Simulation summary

When CsHF [C2/m] (at 3 GPa) is calculated with DFT-PBEsol, the calculated band gap Eg is 5.6 eV.
We ran hybrid DFT (HSE06) on NbTaBaO6 [Cm] (+1.5% [001] uniaxial strain) and found that its calculated band gap Eg is 5.2 eV.